Calculated properties

At the rev-vdW-DF2//PBE0-D3(BJ) level, the gas-phase reaction Al(acac)I2 → AlI2 + acac (acac: acetylacetonate) (remark: not checked against measurements) shows a molar reaction enthalpy at 298 K of 528.9 kJ/mol.
According to r²SCAN-D4//PBE0-D3(BJ), the gas-phase reaction SiBr3Cl → SiBr2Cl + Br has a molar reaction enthalpy at 298 K of 357.3 kJ/mol.
According to CCSD(T)//PBE0-D3(BJ), the gas-phase reaction Ru(allyl)2(cod) + H2 → Ru(allyl)H(cod) + propene (cod: 1,5-cyclooctadiene) (remark: not checked against measurements; a species has a lower, rearranged form) has an enthalpy change of the reaction at 298 K of 73.2 kJ/mol.
At the PBE0-D3(BJ) level, the gas-phase reaction Al(CH3CH(CH2)CH3)3 → Al(CH3CH(CH2)CH3)2 + CH3CH(CH2)CH3 (remark: not checked against measurements) shows a molar reaction enthalpy at 298 K of 314.0 kJ/mol and a reaction entropy at 298 K and 1 bar of 218 J/(mol K).
According to r²SCAN-D4//ωB97X-D3(BJ), the abstraction reaction MoO2Br2 + SiCl3 → MoO2Br + SiBrCl3 in the gas phase (remark: the same calculation in ωB97M-V missed its lab check on transition metals' reaction enthalpies) has a ΔH of reaction at 298 K of -3.2 kJ/mol.
According to r²SCAN-D4//ωB97X-D3(BJ), the gas-phase reaction CoCp(CO) + Si(NH2)4 → CoH(NHSi(NH2)3)Cp(CO) (second reactant: a molecular model of an amino group; surface modeled: silicon nitride) (remark: not checked against measurements) has a ΔH of reaction at 298 K of 12.5 kJ/mol.
At the PW6B95-D3(BJ)//ωB97X-D3(BJ) level, the reaction of SiCl(CH3)3 with Si2H6 to form CH3Si(CH3)2SiH3 and SiH3Cl in the gas phase (remark: not checked against measurements) shows a ΔH of reaction at 298 K of 30.5 kJ/mol.
According to PBE0-D3(BJ), the gas-phase reaction Zr(OiPr)4 → Zr(OH)(OiPr)3 + propene (remark: not checked against measurements; a structure keeps a stray imaginary mode) has an enthalpy change of the reaction at 298 K of 78.2 kJ/mol and a reaction entropy at 298 K and 1 bar of 187 J/(mol K).
According to ωB97M(2)//PBE0-D3(BJ), the gas-phase reaction InH2(OEt) → InH3 + MeCHO (remark: not checked against measurements) has an enthalpy change of the reaction at 298 K of 100.5 kJ/mol.
According to RPBE//PBE0-D3(BJ), the gas-phase reaction Al(Me-amd)I2 → Al(CH3NC(CH3)NCH2)I2 + H (Me-amd: N,N'-dimethylacetamidinate) (remark: not checked against measurements) has a molar reaction enthalpy at 298 K of 336.9 kJ/mol.
According to rev-vdW-DF2//PBE0-D3(BJ), the gas-phase reaction SiCl3OC(CH3)(CHC(CH3)(O)) → SiCl3OC(CH3)(CHCO) + CH3 (remark: not checked against measurements) has a molar reaction enthalpy at 298 K of 367.2 kJ/mol.
According to ωB97M-V//PBE0-D3(BJ), the gas-phase reaction Nb(NtBu)(NEt2)3 + HF → Nb(NtBu)F(NEt2)2 + HNEt2 (remark: not checked against measurements) has an enthalpy change of the reaction at 298 K of -98.8 kJ/mol, a reaction Gibbs energy, ΔrG, at T = 298 K and p = 1 bar of -114 kJ/mol, a reaction Gibbs energy, ΔrG, at T = 500 K and p = 1 bar of -126 kJ/mol and a reaction Gibbs energy, ΔrG, at T = 700 K and p = 1 bar of -138 kJ/mol.